Calculated properties

- gaseous CoI2, name: cobalt diiodide: ωB97X-D3(BJ) Hirshfeld atomic charge of Co 0.31 e, net charge on each I atom from Hirshfeld population analysis -0.15 e, Hirshfeld spin density on Co 2.65, Hirshfeld spin population on each I atom 0.18
- gaseous CoF(CO)3⁻, doublet, anion of: tricarbonylfluorocobalt: ωB97X-D3(BJ) Hirshfeld atomic charge of Co -0.06 e, Hirshfeld atomic charge of F -0.46 e, lowest CO ligand charge (Hirshfeld) -0.17 e, highest q_Hirshfeld among the carbonyl ligands -0.13 e, Hirshfeld spin density on Co 1.13, Hirshfeld spin density on F 0.06
- gaseous Co(MeCp)(CO), name: carbonyl(methylcyclopentadienyl)cobalt: ωB97X-D3(BJ) Hirshfeld atomic charge of Co 0.14 e, MeCp Hirshfeld charge -0.12 e, Hirshfeld fragment charge of CO -0.03 e, Hirshfeld spin density on Co 1.88, Hirshfeld spin population on the MeCp ligand 0.14, sum of Hirshfeld spin populations on C and O of the carbonyl ligand -0.02
- gaseous Co(SiCl3)(CO)3⁺, doublet, cation of: tricarbonyl(trichlorosilyl)cobalt: ωB97X-D3(BJ) Hirshfeld atomic charge of Co 0.05 e, Hirshfeld charge on the trichlorosilyl ligand 0.44 e, lowest CO ligand charge (Hirshfeld) 0.16 e, highest q_Hirshfeld among the carbonyl ligands 0.20 e, Hirshfeld spin density on Co 1.08, Hirshfeld spin population on the trichlorosilyl ligand -0.11
- gaseous Co(acac)⁻, quartet, anion of: (acetylacetonato)cobalt: ωB97X-D3(BJ) Hirshfeld atomic charge of Co -0.45 e, stockholder (Hirshfeld) charge of the coordinated acetylacetonate -0.55 e, Hirshfeld spin density on Co 2.89, Hirshfeld spin population on the acetylacetonato ligand 0.11
- gaseous Co(C2H4)⁻, triplet, anion of: (ethylene)cobalt: ωB97X-D3(BJ) (remark: a ground state's spin is unsure) Hirshfeld atomic charge of Co -0.59 e, q_Hirshfeld(C2H4) -0.41 e, Hirshfeld spin density on Co 2.33, Hirshfeld spin population on the ethylene ligand -0.33
- gaseous CoOBr2, name: dibromooxocobalt: ωB97X-D3(BJ) Hirshfeld atomic charge of Co 0.35 e, Hirshfeld atomic charge of O -0.14 e, net charge on each Br atom from Hirshfeld population analysis -0.11 e, Hirshfeld spin density on Co 1.96, Hirshfeld spin density on O 0.79, Hirshfeld spin population on each Br atom 0.12
- gaseous Co(CO)(NO)(PH3)⁻, doublet, anion of: carbonyl(nitrosyl)(phosphine)cobalt: ωB97X-D3(BJ) Hirshfeld atomic charge of Co -0.21 e, Hirshfeld fragment charge of CO -0.34 e, Hirshfeld charge on the nitrosyl ligand -0.42 e, phosphine ligand charge (Hirshfeld) -0.04 e, Hirshfeld spin density on Co -0.76, sum of Hirshfeld spin populations on C and O of the carbonyl ligand 0.32
- gaseous CoCp2, name: bis(cyclopentadienyl)cobalt: ωB97X-D3(BJ) (remark: a ground state's spin is unsure) Hirshfeld atomic charge of Co 0.12 e, Hirshfeld fragment charge of each Cp -0.06 e, Hirshfeld spin density on Co 0.85, Hirshfeld spin population on each cyclopentadienyl ligand 0.08
- gaseous CoMe2⁻, triplet, anion of: dimethylcobalt: ωB97X-D3(BJ) Hirshfeld atomic charge of Co -0.10 e, stockholder (Hirshfeld) charge on each methyl ligand -0.45 e, Hirshfeld spin density on Co 1.99, sum of Hirshfeld atomic spin populations within each CH3 ligand 0.01
- gaseous CoCl(CO)⁻, doublet, anion of: carbonylchlorocobalt: ωB97X-D3(BJ) Hirshfeld atomic charge of Co -0.17 e, Hirshfeld atomic charge of Cl -0.46 e, Hirshfeld fragment charge of CO -0.37 e, Hirshfeld spin density on Co 1.33, Hirshfeld spin density on Cl 0.02, sum of Hirshfeld spin populations on C and O of the carbonyl ligand -0.34
- gaseous CoH, name: cobalt monohydride: ωB97X-D3(BJ) Hirshfeld atomic charge of Co 0.12 e, Hirshfeld atomic charge of H -0.12 e, Hirshfeld spin density on Co 2.00, Hirshfeld spin density on H 0.00